Calculated properties

formula, system, theory, remark, a_iso(⁹¹Zr) [MHz]
monoclinic zirconium(IV) oxide, "fluorine–fluorine complex (F_O–F_O), charge +1, spin 1/2, on the O site with 3 Zr at a mean 2.09 Å and the O site with 3 Zr at a mean 2.09 Å, about C1 symmetry, nucleus: Zr with 7 O at 2.07 to 2.30 Å, 3.33 Å from the atom with the most spin", DD-PBE0 on HSE06 geometries, "hardly checked against measurements for such a metal; much of the isotropic part may be the PAW potential's error; the isotropic part is numerically unsure by about 3 MHz; the orbital term is left out, and may be large; the isotropic part lacks core polarization", 10.6